Relaxed structures from a DFT study of these cases:
- a regular As-As bond with added H near the interface of Al2O3 on As-terminated In0.5Ga0.5As(001)
- a regular As-As bond near the interface of Al2O3 on As-terminated In0.5Ga0.5As(001)

They can include metastable forms and reference structures, such as a clean host or a free molecule. Learned potentials proposed many of the starting structures, and made any amorphous part.

A periodic cell (Al58As56Ga24H5In24O81, charge -1), relaxed in r2SCAN:
248
Lattice="11.849 0 0 0 11.7451 0 -0.5169 -0.4714 31.2563" pbc="T T T"
H 9.079 9.316 0.032
As 7.57 6.914 0.062
As 7.979 2.162 0.203
As 4.149 4.676 0.215
As 1.093 0.841 0.291
H 5.335 5.658 0.277
As 10.866 5.007 0.425
As 0.879 6.682 0.545
As 10.089 10.292 0.608
As 3.633 9.427 0.65
In 6.004 8.62 1.39
In 0.121 2.885 1.559
Ga 2.8 11.518 1.628
In 5.787 2.995 1.698
Ga 8.688 0.24 1.794
Ga 8.952 5.926 1.751
In 11.765 8.71 1.929
Ga 2.771 5.795 1.951
As 4.203 1.358 3.054
As 7.394 10.223 3.062
As 10.227 1.574 3.175
As 7.477 4.397 3.17
As 4.328 7.289 3.181
As 1.525 4.217 3.339
As 1.512 10.199 3.328
As 10.114 7.329 3.393
In 5.8 11.661 4.572
In 11.689 -0.047 4.661
Ga 2.937 2.783 4.698
Ga 8.769 2.894 4.659
In 5.812 5.773 4.685
In 11.741 5.756 4.717
Ga 2.917 8.692 4.68
Ga 8.727 8.839 4.7
As 1.507 1.358 6.149
As 7.404 1.37 6.092
As 1.519 7.238 6.145
As 7.382 7.303 6.145
As 4.24 10.213 6.136
As 4.26 4.267 6.176
As 10.109 4.331 6.185
As 10.123 10.237 6.176
Ga 2.855 -0.109 7.616
Ga 8.751 -0.058 7.604
In -0.102 2.843 7.598
In 5.844 2.805 7.636
Ga 2.852 5.749 7.587
Ga 8.747 5.834 7.608
In -0.108 8.713 7.594
In 5.8 8.743 7.638
As 4.218 1.353 9.108
As 10.13 1.382 9.066
As 1.479 4.319 9.079
As 7.398 4.342 9.089
As 4.193 7.224 9.059
As 10.117 7.273 9.094
As 1.484 10.176 9.09
As 7.407 10.22 9.097
In -0.133 -0.093 10.537
Ga 2.839 2.845 10.531
Ga 8.78 2.864 10.513
In -0.169 5.747 10.541
Ga 2.828 8.659 10.531
In 5.818 -0.096 10.604
In 5.754 5.77 10.564
Ga 8.756 8.753 10.566
As 1.438 1.421 11.992
As 7.424 1.448 12.021
As 10.126 4.25 12.049
As 1.419 7.21 12.002
As 7.357 7.26 12.004
As 4.233 10.088 11.99
As 10.137 10.21 12.05
As 4.176 4.281 12.061
Ga 2.836 -0.126 13.298
Ga 8.699 5.744 13.405
Ga 8.808 0.017 13.482
Ga 2.714 5.706 13.479
In -0.142 8.683 13.507
In -0.127 2.821 13.599
In 5.837 2.871 13.555
In 5.797 8.669 13.59
As 4.176 1.275 14.788
As 1.471 10.279 14.816
As 4.047 7.148 14.93
As 10.01 7.171 14.877
As 7.458 10.301 14.889
As 1.423 4.28 15.14
As 7.354 4.45 15.058
As 10.161 1.375 15.15
Ga 8.823 8.811 16.32
Ga 2.885 8.883 16.273
In 5.66 -0.181 16.361
Ga 2.812 2.55 16.404
Ga 8.723 2.957 16.471
In 11.552 5.804 16.491
In -0.059 -0.211 16.607
In 5.544 5.744 16.575
As 0.791 7.994 17.502
As 6.617 7.993 17.513
H 8.44 0.355 17.744
As 2.14 0.612 17.785
As 7.332 1.392 17.764
As 4.574 3.545 17.759
As 10.682 9.488 17.935
As 4.704 9.626 17.865
As 9.987 4.525 18.242
H 1.123 7.712 18.955
Al 2.994 3.945 19.432
O 9.585 -0.263 19.745
O 1.388 4.655 19.739
O 6.861 5.889 19.819
Al -0.184 3.737 19.855
Al 6.903 7.836 19.911
O -0.025 1.948 19.961
Al 8.617 5.702 19.977
Al 1.557 1.051 20.08
Al 7.441 1.743 20.197
O 6.923 9.602 20.208
O 4.491 0.345 20.33
O 8.758 7.474 20.407
Al 10.382 1.032 20.501
O 9.116 2.322 20.517
Al 8.311 10.659 20.53
O 2.724 2.493 20.639
O 3.797 5.158 20.559
Al 5.601 10.81 20.621
O 6.068 2.787 20.711
Al 4.471 1.956 20.779
O 7.103 0.161 20.941
Al 5.453 5.737 20.869
Al 2.103 5.836 21.031
O 5.428 7.505 21.075
O 1.123 -0.133 21.276
O 2.607 7.515 21.395
O 11.118 3.868 21.573
O 8.715 4.951 21.606
O 0.358 6.389 21.58
Al 9.825 8.229 21.672
O -0.33 8.885 21.844
O 9.105 9.854 21.889
Al 9.313 3.314 22.009
Al 4.118 8.305 22.007
O 4.713 10.02 22.016
O 10.481 0.715 22.276
O 6.215 5.122 22.397
Al 1.058 7.844 22.386
Al 0.627 10.394 22.372
O 4.38 2.66 22.499
Al 6.154 3.323 22.466
O 1.951 4.759 22.491
O 7.771 2.537 22.637
Al 0.15 4.992 22.616
Al 2.682 3.201 22.755
Al 7.897 5.89 22.93
O 9.269 7.15 23.003
O 1.903 9.383 23.04
Al 9.703 10.813 23.245
Al 11.386 1.817 23.336
O 1.21 2.406 23.298
Al 4.763 10.962 23.582
O 5.852 0.741 23.713
O 10.079 2.98 23.655
O 4.075 7.693 23.702
O 11.387 10.71 23.826
O 8.439 0.003 24.016
Al 7.434 1.46 24.007
O 3.503 0.495 24.112
O 1.214 7.263 24.075
O 7.064 7.055 24.215
O 6.095 3.131 24.308
O 11.402 5.161 24.298
Al 4.602 1.926 24.431
O 8.286 4.838 24.386
O 6.108 10.023 24.391
O 9.029 9.426 24.535
O 3.189 3.288 24.607
Al 8.782 7.701 24.644
Al 2.551 8.536 24.575
Al 5.363 7.148 24.769
O 3.729 9.944 24.846
Al 9.932 4.264 24.886
O -0.062 1.375 25.013
Al 7.691 10.433 25
Al 6.662 4.592 25.133
Al 1.49 2.377 25.204
O 5.096 5.444 25.258
Al 0.799 6.04 25.313
Al -0.156 -0.311 25.409
Al 2.99 -0.319 25.672
O 7.839 1.61 25.809
Al 3.577 4.595 25.811
O 2.459 5.885 25.932
O 9.519 6.963 25.998
Al 5.282 9.815 25.999
O 1.324 10.723 25.966
O 0.933 3.691 26.204
O 2.425 1.286 26.263
O 4.896 1.962 26.253
O 5.256 8.059 26.279
O 2.189 8.41 26.331
O 9.822 3.395 26.411
O 10.274 -0.015 26.466
Al 9.475 1.608 26.589
O 7.083 10.167 26.629
Al 6.51 2.294 26.777
O 6.804 4.043 26.766
O 0.269 6.67 26.877
O 4.4 11.108 26.86
Al 10.576 7.478 27.283
O 11.108 9.195 27.29
O 3.436 3.828 27.439
Al 1.103 9.524 27.369
Al 3.45 2.013 27.537
Al 2.084 6.94 27.499
Al 1.067 3.648 27.954
Al 5.164 7.565 28.01
Al 10.564 10.768 27.989
O 9.326 1.89 28.346
Al 9.649 3.659 28.252
O 3.782 6.49 28.254
O 6.573 6.546 28.252
Al 7.628 9.964 28.32
O 6.837 1.968 28.434
Al 6.724 4.821 28.372
O 0.39 11.105 28.406
O 1.798 2.1 28.578
O 8.354 8.439 28.554
Al 4.706 11.192 28.636
O 11.305 4.034 28.652
O 1.624 5.248 28.726
O 1.738 8.412 28.68
O 4.671 9.12 28.731
O 8.985 11.093 28.695
O 8.444 4.842 28.751
O 4.398 1.306 28.904
O 10.315 6.695 28.875
Al 3.568 4.853 28.986
O 6.489 11.142 29.039
O 2.918 10.992 29.12
Al 7.947 0.776 29.209
O 5.35 4.047 29.155
Al 8.393 6.798 29.185
Al 1.52 0.439 29.334
Al -0.201 5.604 29.496
Al 3.044 9.239 29.578
Al 5.611 2.338 29.708
H 10.264 10.258 30.613

A periodic cell (Al58As56Ga24H5In24O81, charge +1), relaxed in r2SCAN:
248
Lattice="11.849 0 0 0 11.7451 0 -0.5169 -0.4714 31.2563" pbc="T T T"
As 7.942 2.063 0.227
As 4.129 4.699 0.189
As 8.102 7.723 0.249
H 0.209 11.741 0.157
As 1.274 1.06 0.336
As 10.608 4.829 0.383
H 5.237 5.719 0.397
As 0.649 6.479 0.469
As 3.472 9.345 0.62
As 9.577 9.68 0.638
In 5.786 8.681 1.57
Ga 8.466 -0.02 1.72
In 5.736 2.95 1.676
In 11.644 2.853 1.744
Ga 2.787 11.406 1.739
Ga 2.609 5.706 1.883
Ga 8.985 5.938 1.864
In 11.675 8.57 1.884
As 4.154 1.317 3.056
As 10.034 1.31 3.141
As 7.384 4.415 3.123
As 4.169 7.168 3.182
As 7.237 10.154 3.214
As 1.432 4.133 3.331
As 1.368 10.117 3.304
As 10.128 7.268 3.523
Ga 8.674 2.827 4.601
Ga 2.844 2.712 4.712
In 5.708 5.711 4.711
Ga 2.807 8.627 4.683
In 5.677 11.646 4.686
In 11.592 11.6 4.717
In 11.718 5.651 4.818
Ga 8.648 8.74 4.779
As 1.42 1.286 6.149
As 7.328 1.358 6.106
As 4.169 4.193 6.18
As 10.021 4.216 6.17
As 1.457 7.191 6.187
As 7.28 7.222 6.172
As 4.118 10.139 6.152
As 10.031 10.161 6.223
Ga 8.672 -0.097 7.629
In 11.67 2.77 7.627
Ga 2.793 5.695 7.621
Ga 8.666 5.742 7.616
Ga 2.76 11.571 7.648
In 5.762 2.763 7.677
In 11.663 8.648 7.651
In 5.712 8.693 7.667
As 4.141 1.288 9.114
As 10.06 1.32 9.087
As 1.407 4.263 9.08
As 7.326 4.286 9.112
As 4.129 7.164 9.083
As 10.035 7.187 9.097
As 1.407 10.119 9.119
As 7.328 10.176 9.099
Ga 2.776 2.794 10.543
Ga 8.719 2.812 10.535
In 5.75 -0.144 10.63
In 11.651 -0.144 10.574
In 5.698 5.728 10.599
In 11.62 5.693 10.565
Ga 2.765 8.605 10.56
Ga 8.686 8.698 10.57
As 1.384 1.375 12.001
As 7.364 1.4 12.029
As 1.359 7.16 12.016
As 7.301 7.22 12.019
As 4.175 10.034 12.005
As 4.119 4.227 12.066
As 10.071 4.195 12.06
As 10.071 10.15 12.053
Ga 2.787 -0.168 13.312
Ga 8.655 5.704 13.413
Ga 8.757 -0.028 13.489
Ga 2.669 5.66 13.492
In -0.192 8.646 13.523
In -0.168 2.779 13.616
In 5.792 2.833 13.57
In 5.747 8.628 13.616
As 4.134 1.236 14.791
As 1.423 10.244 14.826
As 4.002 7.099 14.944
As 9.965 7.131 14.879
As 7.41 10.265 14.895
As 10.125 1.327 15.15
As 1.387 4.24 15.148
As 7.316 4.413 15.061
Ga 2.844 8.848 16.28
Ga 8.78 8.775 16.32
In 5.62 -0.211 16.373
Ga 2.778 2.511 16.413
Ga 8.697 2.92 16.465
In 11.524 5.778 16.487
In -0.094 -0.242 16.63
In 5.518 5.708 16.59
As 0.751 7.965 17.506
As 6.579 7.967 17.507
H 8.422 0.313 17.728
As 2.123 0.575 17.79
As 7.318 1.354 17.758
As 4.559 3.493 17.763
As 10.637 9.454 17.936
As 4.663 9.594 17.867
As 9.981 4.5 18.235
H 1.079 7.675 18.958
Al 3.001 3.965 19.429
O 9.604 -0.243 19.733
O 1.399 4.672 19.739
Al -0.171 3.748 19.849
O 6.875 5.898 19.814
Al 6.917 7.849 19.899
O -0.001 1.961 19.961
Al 8.63 5.711 19.956
Al 1.576 1.061 20.082
Al 7.469 1.748 20.18
O 6.937 9.621 20.178
O 4.517 0.37 20.301
O 8.77 7.486 20.39
Al 10.403 1.049 20.487
O 9.138 2.334 20.511
O 3.816 5.173 20.549
Al 8.328 10.673 20.51
Al 5.62 10.832 20.603
Al 4.507 1.988 20.73
O 2.739 2.516 20.665
O 6.109 2.812 20.691
O 7.124 0.174 20.944
Al 5.473 5.754 20.866
Al 2.124 5.854 21.027
O 5.454 7.521 21.078
O 1.154 -0.111 21.288
O 2.63 7.53 21.402
O 11.145 3.869 21.579
O 8.743 4.962 21.587
O 0.38 6.402 21.586
Al 9.85 8.25 21.641
O -0.304 8.904 21.84
O 9.129 9.873 21.872
Al 9.338 3.328 22
Al 4.143 8.326 21.994
O 4.727 10.046 21.998
O 10.506 0.732 22.269
Al 6.186 3.339 22.445
O 6.242 5.14 22.397
Al 1.077 7.857 22.387
Al 0.658 10.408 22.365
O 4.425 2.662 22.483
O 1.982 4.769 22.484
O 7.798 2.556 22.632
Al 0.183 4.998 22.612
Al 2.71 3.194 22.684
Al 7.931 5.908 22.899
O 9.297 7.167 22.974
O 1.93 9.399 23.04
Al 9.745 10.854 23.206
Al 11.417 1.846 23.319
O 1.246 2.42 23.286
Al 4.791 10.982 23.56
O 5.894 0.746 23.741
O 10.101 2.995 23.661
O 4.108 7.726 23.704
O 11.421 10.734 23.821
O 8.477 0.022 23.998
Al 7.479 1.48 23.995
O 3.532 0.521 24.103
O 1.241 7.284 24.085
O 7.1 7.067 24.214
O 6.121 3.157 24.3
O 11.442 5.171 24.301
Al 4.638 1.951 24.403
O 8.321 4.861 24.364
O 6.131 10.003 24.351
Al 2.59 8.556 24.548
O 9.064 9.441 24.524
O 3.227 3.303 24.593
Al 8.819 7.719 24.607
Al 5.405 7.194 24.764
O 3.761 9.973 24.843
Al 9.959 4.294 24.876
Al 7.715 10.445 24.939
O -0.029 1.415 25.009
Al 6.687 4.638 25.082
Al 1.538 2.407 25.178
O 5.126 5.489 25.249
Al 0.832 6.05 25.312
Al -0.124 -0.274 25.389
Al 3.022 -0.288 25.658
O 7.91 1.667 25.791
Al 3.617 4.619 25.776
O 2.5 5.91 25.93
O 9.573 6.968 25.95
Al 5.318 9.854 25.97
O 1.351 10.768 25.986
O 4.949 1.977 26.241
O 0.992 3.717 26.204
O 2.461 1.317 26.268
O 5.332 8.096 26.302
O 2.235 8.44 26.31
O 9.871 3.459 26.43
O 10.327 0.036 26.475
Al 9.54 1.669 26.576
O 7.109 10.264 26.58
Al 6.567 2.338 26.734
O 6.83 4.1 26.733
O 0.312 6.689 26.903
O 4.42 11.122 26.863
Al 10.604 7.539 27.219
O 11.157 9.242 27.256
Al 1.143 9.534 27.332
O 3.521 3.863 27.429
Al 3.528 2.048 27.496
Al 2.168 6.978 27.456
Al 1.114 3.671 27.944
Al 5.224 7.623 28.032
Al 10.61 10.809 27.969
O 3.851 6.535 28.245
Al 7.683 10.026 28.245
Al 9.702 3.711 28.274
Al 6.767 4.844 28.328
O 9.384 1.933 28.352
O 6.898 2.033 28.408
O 6.604 6.581 28.409
O 8.396 8.475 28.378
O 0.418 11.125 28.459
O 1.849 2.14 28.592
Al 4.76 11.226 28.621
O 11.363 4.112 28.661
O 8.475 4.912 28.747
O 1.701 5.295 28.683
O 1.783 8.44 28.656
O 9.048 11.116 28.717
O 10.346 6.765 28.818
O 4.715 9.165 28.77
O 4.447 1.344 28.885
Al 3.634 4.894 28.954
O 6.547 11.188 28.997
Al 8.444 6.859 29.07
Al 8.001 0.816 29.179
O 5.43 4.104 29.203
O 2.974 11.039 29.155
Al 1.581 0.468 29.263
Al -0.066 5.748 29.301
Al 3.073 9.276 29.566
Al 5.67 2.359 29.68
H 9.476 9.412 30.46

A periodic cell (Al58As56Ga24H5In24O81, net moment 1 μB), relaxed in r2SCAN:
248
Lattice="11.849 0 0 0 11.7451 0 -0.5169 -0.4714 31.2563" pbc="T T T"
As 4.025 4.728 0.115
H 0.268 11.67 0.175
As 8.151 7.651 0.273
As 1.306 1.014 0.359
As 8.448 1.804 0.381
As 10.613 4.741 0.398
H 5.243 5.593 0.383
As 0.629 6.414 0.477
As 3.537 9.337 0.606
As 9.672 9.565 0.657
In 5.998 2.727 1.297
In 5.851 8.649 1.558
In 11.645 2.767 1.764
Ga 2.877 11.397 1.751
Ga 8.691 11.585 1.804
Ga 2.625 5.697 1.858
Ga 9.009 5.841 1.894
In 11.748 8.502 1.905
As 4.305 1.331 2.955
As 7.39 4.263 3.027
As 4.222 7.132 3.165
As 7.317 10.089 3.235
As 10.166 1.219 3.289
As 1.478 4.088 3.305
As 1.447 10.072 3.304
As 10.174 7.2 3.526
Ga 2.952 2.681 4.636
Ga 8.722 2.773 4.592
In 5.779 5.62 4.626
In 5.733 11.625 4.635
Ga 2.88 8.588 4.677
In -0.073 5.591 4.811
Ga 8.7 8.672 4.787
In 11.727 11.525 4.807
As 7.373 1.309 6.106
As 7.32 7.14 6.146
As 4.19 10.116 6.137
As 1.548 1.27 6.153
As 4.23 4.163 6.155
As 10.063 4.175 6.169
As 1.51 7.15 6.176
As 10.086 10.095 6.241
In -0.117 2.726 7.594
Ga 2.847 5.656 7.6
Ga 8.714 5.701 7.61
In 5.769 8.64 7.63
Ga 8.723 11.603 7.62
In 5.809 2.727 7.657
In 11.719 8.592 7.656
Ga 2.846 11.543 7.65
As 4.201 1.265 9.13
As 10.112 1.288 9.073
As 1.453 4.228 9.068
As 7.369 4.25 9.108
As 4.174 7.136 9.071
As 10.077 7.147 9.105
As 1.461 10.09 9.109
As 7.37 10.129 9.088
Ga 2.815 2.767 10.538
Ga 8.764 2.779 10.523
Ga 2.81 8.578 10.549
In 5.739 5.697 10.585
In 11.665 5.652 10.557
Ga 8.728 8.668 10.563
In -0.152 11.569 10.558
In 5.804 11.562 10.623
As 1.414 1.352 11.998
As 7.405 1.374 12.027
As 1.395 7.134 12.008
As 7.333 7.196 12.015
As 4.21 10.013 12.004
As 10.106 10.131 12.048
As 4.15 4.21 12.064
As 10.104 4.17 12.06
Ga 2.817 -0.188 13.307
Ga 8.683 5.683 13.408
Ga 8.793 -0.048 13.487
Ga 2.697 5.639 13.49
In -0.161 8.622 13.509
In -0.142 2.754 13.614
In 5.821 2.809 13.557
In 5.777 8.605 13.61
As 4.153 1.225 14.791
As 1.442 10.229 14.821
As 4.023 7.085 14.943
As 9.988 7.119 14.875
As 7.437 10.249 14.892
As 1.403 4.224 15.15
As 7.331 4.4 15.056
As 10.143 1.317 15.159
Ga 2.861 8.836 16.271
Ga 8.803 8.761 16.319
In 5.641 -0.225 16.362
Ga 2.791 2.496 16.414
Ga 8.707 2.915 16.467
In 11.537 5.766 16.489
In 5.536 5.699 16.59
In -0.076 11.489 16.625
As 0.769 7.954 17.509
As 6.592 7.965 17.508
H 8.421 0.318 17.747
As 2.125 0.569 17.801
As 7.315 1.357 17.761
As 4.554 3.497 17.776
As 10.655 9.442 17.938
As 4.67 9.59 17.859
As 9.962 4.521 18.243
H 1.097 7.663 18.96
Al 2.982 3.98 19.427
O 9.594 -0.232 19.737
O 1.379 4.688 19.733
O 6.859 5.916 19.824
Al -0.193 3.768 19.851
Al 6.901 7.868 19.904
O -0.026 1.981 19.953
Al 8.613 5.732 19.975
Al 1.551 1.08 20.082
Al 7.445 1.765 20.183
O 6.92 9.642 20.18
O 4.507 0.392 20.306
O 8.751 7.51 20.4
Al 10.382 1.068 20.493
O 9.111 2.352 20.519
O 3.794 5.198 20.54
Al 8.312 10.693 20.515
Al 5.607 10.854 20.614
Al 4.485 2.011 20.73
O 2.716 2.532 20.653
O 6.093 2.83 20.695
O 7.109 0.192 20.95
Al 5.45 5.775 20.868
Al 2.102 5.878 21.017
O 5.43 7.544 21.073
O 1.115 -0.084 21.291
O 2.608 7.557 21.388
O 11.121 3.887 21.578
O 8.718 4.986 21.609
O 0.357 6.425 21.568
Al 9.82 8.277 21.657
O -0.334 8.928 21.832
O 9.1 9.903 21.887
Al 9.305 3.345 22.012
Al 4.12 8.349 21.993
O 4.707 10.069 22.002
O 10.476 0.762 22.274
Al 6.159 3.36 22.45
O 6.211 5.161 22.398
Al 1.053 7.886 22.366
Al 0.615 10.435 22.37
O 4.398 2.695 22.476
O 1.961 4.803 22.479
Al 0.156 5.026 22.603
O 7.771 2.577 22.654
Al 2.692 3.231 22.697
Al 7.894 5.931 22.923
O 9.268 7.196 22.987
O 1.901 9.429 23.026
Al 9.697 10.891 23.229
Al 11.392 1.879 23.313
O 1.218 2.465 23.275
Al 4.76 11.013 23.566
O 10.074 3.023 23.666
O 4.079 7.743 23.699
O 5.856 0.775 23.754
O 11.378 10.751 23.826
O 8.446 0.083 24.035
Al 7.422 1.532 24.047
O 3.5 0.555 24.105
O 1.211 7.313 24.057
O 7.064 7.115 24.19
O 6.094 3.169 24.301
O 11.399 5.208 24.284
Al 4.61 1.978 24.436
O 8.278 4.886 24.393
O 6.101 10.046 24.358
Al 2.556 8.583 24.54
O 9.017 9.49 24.526
O 3.204 3.336 24.594
Al 8.769 7.767 24.608
Al 5.376 7.204 24.759
O 3.724 10.001 24.833
Al 9.93 4.317 24.885
O -0.04 1.431 24.985
Al 7.674 10.498 24.964
Al 6.661 4.613 25.134
Al 1.501 2.438 25.168
O 5.114 5.499 25.27
Al 0.795 6.088 25.285
Al -0.161 -0.245 25.391
Al 2.985 -0.259 25.656
Al 3.578 4.654 25.785
O 7.816 1.664 25.873
O 2.462 5.947 25.898
O 9.505 7.019 25.96
Al 5.28 9.877 25.972
O 1.317 10.804 25.984
O 0.937 3.752 26.176
O 2.425 1.353 26.253
O 4.915 2.033 26.277
O 5.299 8.118 26.282
O 2.191 8.478 26.297
O 9.821 3.473 26.431
O 10.294 0.082 26.474
Al 9.468 1.689 26.606
O 7.061 10.281 26.596
O 6.808 4.086 26.781
O 0.263 6.744 26.847
O 4.387 11.16 26.847
Al 6.512 2.33 26.893
Al 10.566 7.574 27.21
O 11.115 9.28 27.244
Al 1.102 9.573 27.332
O 3.414 3.907 27.433
Al 2.109 7.013 27.44
Al 3.451 2.094 27.5
Al 1.076 3.722 27.919
Al 5.188 7.653 28.014
Al 10.565 10.84 27.968
O 3.797 6.589 28.202
Al 9.656 3.738 28.291
Al 7.633 10.062 28.266
O 9.31 1.972 28.362
Al 6.724 4.883 28.353
O 6.568 6.62 28.4
O 8.348 8.513 28.411
O 0.375 11.156 28.454
O 6.82 2.103 28.606
O 1.774 2.169 28.574
O 11.322 4.145 28.644
O 1.627 5.377 28.637
O 1.739 8.476 28.648
Al 4.713 11.271 28.612
O 4.685 9.201 28.735
O 9.003 11.144 28.696
O 8.438 4.95 28.76
O 10.321 6.799 28.809
O 4.368 1.38 28.862
Al 3.563 4.977 28.962
O 6.494 11.236 29.007
Al 8.413 6.891 29.082
O 2.931 11.057 29.135
O 5.33 4.195 29.16
Al 1.54 0.495 29.266
Al 7.973 0.836 29.27
Al -0.113 5.77 29.321
Al 3.05 9.294 29.551
Al 5.457 2.475 29.767
H 9.523 9.371 30.478

A periodic cell (Al58As56Ga24H5In24O81, charge +1), relaxed in r2SCAN:
248
Lattice="11.849 0 0 0 11.7451 0 -0.5169 -0.4714 31.2563" pbc="T T T"
As 7.924 2.104 0.217
As 4.138 4.692 0.183
H 0.221 11.74 0.156
As 1.278 1.066 0.336
As 8.123 7.735 0.255
As 10.592 4.801 0.37
H 5.24 5.72 0.392
As 0.666 6.397 0.425
As 9.612 9.722 0.537
As 3.473 9.353 0.621
In 5.792 8.665 1.552
Ga 8.392 0.023 1.694
In 11.635 2.841 1.747
In 5.737 2.973 1.69
Ga 2.795 11.42 1.737
In 11.791 8.515 1.798
Ga 2.619 5.674 1.884
Ga 9.003 5.951 1.865
H 9.593 9.629 2.064
As 4.148 1.335 3.058
As 10.009 1.302 3.127
As 7.392 4.434 3.129
As 4.162 7.166 3.173
As 7.187 10.178 3.208
As 1.417 4.128 3.336
As 1.362 10.125 3.287
As 10.174 7.299 3.488
Ga 8.666 2.828 4.596
Ga 2.832 2.716 4.715
In 5.701 5.717 4.71
Ga 2.796 8.626 4.672
Ga 8.649 8.754 4.742
In 11.572 11.597 4.702
In 5.645 11.655 4.699
In 11.706 5.656 4.815
As 1.407 1.278 6.139
As 7.319 1.359 6.103
As 7.287 7.233 6.15
As 4.164 4.196 6.178
As 10.014 4.215 6.166
As 1.452 7.19 6.182
As 4.099 10.134 6.155
As 10.021 10.159 6.215
Ga 8.665 -0.096 7.623
In 11.666 2.769 7.62
Ga 2.79 5.697 7.618
Ga 8.661 5.747 7.606
In 11.657 8.649 7.642
Ga 2.745 11.569 7.648
In 5.756 2.764 7.675
In 5.714 8.694 7.655
As 4.132 1.287 9.108
As 10.054 1.321 9.081
As 1.402 4.263 9.074
As 7.322 4.291 9.106
As 4.129 7.167 9.076
As 10.03 7.188 9.091
As 1.395 10.118 9.119
As 7.323 10.177 9.095
Ga 2.77 2.793 10.538
Ga 8.714 2.814 10.529
In 5.744 -0.144 10.625
In 11.643 -0.142 10.572
In 5.694 5.729 10.596
In 11.615 5.693 10.559
Ga 2.762 8.606 10.555
Ga 8.681 8.698 10.565
As 1.379 1.375 11.998
As 7.36 1.401 12.023
As 1.357 7.158 12.01
As 7.297 7.22 12.016
As 4.17 10.034 12.001
As 10.065 10.149 12.05
As 4.115 4.226 12.061
As 10.067 4.195 12.056
Ga 2.783 -0.168 13.309
Ga 8.651 5.703 13.41
Ga 8.752 -0.028 13.486
Ga 2.665 5.658 13.489
In -0.196 8.645 13.518
In -0.172 2.78 13.613
In 5.788 2.832 13.567
In 5.743 8.629 13.613
As 4.13 1.235 14.79
As 1.419 10.243 14.823
As 3.998 7.097 14.941
As 9.962 7.13 14.876
As 7.406 10.265 14.893
As 10.121 1.326 15.146
As 1.384 4.239 15.145
As 7.312 4.412 15.058
Ga 2.841 8.847 16.276
Ga 8.777 8.773 16.317
In 5.615 -0.213 16.372
Ga 2.775 2.509 16.412
Ga 8.694 2.918 16.463
In 11.521 5.777 16.485
In -0.097 -0.244 16.627
In 5.515 5.708 16.588
As 0.749 7.964 17.504
As 6.576 7.967 17.506
H 8.418 0.311 17.724
As 2.119 0.573 17.79
As 7.315 1.352 17.758
As 4.556 3.493 17.762
As 10.634 9.451 17.933
As 4.658 9.592 17.866
As 9.98 4.499 18.235
H 1.075 7.673 18.956
Al 3 3.965 19.431
O 9.605 -0.244 19.732
O 1.399 4.673 19.742
O 6.874 5.899 19.814
Al -0.171 3.749 19.85
Al 6.916 7.85 19.898
O -0.001 1.962 19.964
Al 8.63 5.712 19.955
Al 1.576 1.06 20.083
Al 7.47 1.747 20.18
O 6.937 9.623 20.178
O 4.52 0.369 20.303
O 8.77 7.487 20.39
Al 10.404 1.047 20.489
O 9.14 2.332 20.512
Al 8.33 10.672 20.511
O 3.816 5.173 20.551
Al 5.625 10.834 20.611
Al 4.509 1.987 20.73
O 2.739 2.514 20.665
O 6.111 2.811 20.691
O 7.128 0.174 20.948
Al 5.472 5.754 20.867
Al 2.123 5.854 21.031
O 5.453 7.521 21.079
O 1.155 -0.112 21.29
O 2.629 7.529 21.407
O 11.144 3.872 21.579
O 8.743 4.962 21.585
O 0.38 6.402 21.591
Al 9.851 8.249 21.642
O -0.304 8.905 21.845
O 9.129 9.871 21.874
Al 9.34 3.329 22
Al 4.143 8.327 21.997
O 4.733 10.045 22.006
O 10.506 0.727 22.27
Al 6.187 3.338 22.445
O 6.243 5.14 22.398
Al 1.076 7.857 22.393
Al 0.659 10.409 22.37
O 4.425 2.661 22.482
O 1.98 4.766 22.486
O 7.801 2.557 22.633
Al 0.181 4.998 22.615
Al 2.709 3.191 22.685
Al 7.933 5.908 22.898
O 9.297 7.167 22.974
O 1.93 9.399 23.044
Al 9.746 10.85 23.21
Al 11.417 1.839 23.323
O 1.246 2.412 23.288
Al 4.798 10.982 23.567
O 5.897 0.748 23.737
O 10.104 2.992 23.66
O 4.108 7.727 23.707
O 11.422 10.735 23.827
O 8.482 0.022 24.006
Al 7.483 1.478 23.995
O 3.537 0.519 24.106
O 1.237 7.284 24.092
O 7.1 7.066 24.215
O 6.122 3.159 24.3
O 11.441 5.171 24.305
Al 4.641 1.951 24.402
O 8.323 4.862 24.363
O 6.139 10.012 24.365
O 9.067 9.44 24.526
O 3.228 3.301 24.59
Al 8.819 7.719 24.607
Al 2.591 8.557 24.552
Al 5.406 7.195 24.766
O 3.765 9.972 24.849
Al 9.96 4.288 24.877
O -0.031 1.412 25.015
Al 7.723 10.448 24.955
Al 6.688 4.641 25.079
Al 1.539 2.403 25.176
O 5.125 5.49 25.247
Al 0.83 6.048 25.32
Al -0.126 -0.278 25.399
Al 3.025 -0.289 25.661
O 7.913 1.667 25.791
Al 3.617 4.619 25.771
O 2.501 5.912 25.931
O 9.573 6.975 25.954
Al 5.324 9.855 25.98
O 1.354 10.768 25.99
O 4.953 1.975 26.238
O 0.998 3.718 26.198
O 2.464 1.317 26.267
O 5.335 8.097 26.304
O 2.233 8.439 26.312
O 9.872 3.457 26.431
O 10.327 0.032 26.489
Al 9.543 1.667 26.581
O 7.12 10.258 26.598
Al 6.571 2.341 26.732
O 6.834 4.104 26.729
O 0.31 6.682 26.921
O 4.424 11.125 26.867
Al 10.599 7.545 27.224
O 11.161 9.243 27.263
Al 1.145 9.536 27.339
O 3.526 3.86 27.422
Al 3.534 2.046 27.492
Al 2.18 6.98 27.456
Al 1.123 3.666 27.938
Al 5.233 7.626 28.035
Al 10.611 10.806 27.99
O 3.86 6.537 28.243
Al 9.705 3.711 28.278
Al 6.774 4.851 28.323
Al 7.691 10.03 28.269
O 9.387 1.935 28.357
O 6.901 2.036 28.404
O 6.615 6.587 28.404
O 8.411 8.486 28.415
O 0.425 11.122 28.465
O 1.855 2.138 28.589
O 11.371 4.112 28.646
Al 4.766 11.232 28.626
O 8.479 4.912 28.749
O 1.717 5.291 28.669
O 1.791 8.438 28.659
O 9.054 11.119 28.745
O 10.346 6.764 28.818
O 4.722 9.167 28.772
O 4.451 1.35 28.885
Al 3.643 4.893 28.946
O 6.55 11.196 29.008
Al 8.448 6.863 29.089
Al 8.005 0.824 29.185
O 5.432 4.113 29.195
O 2.981 11.042 29.158
Al 1.587 0.47 29.266
Al -0.051 5.756 29.252
Al 3.08 9.278 29.567
Al 5.673 2.369 29.675
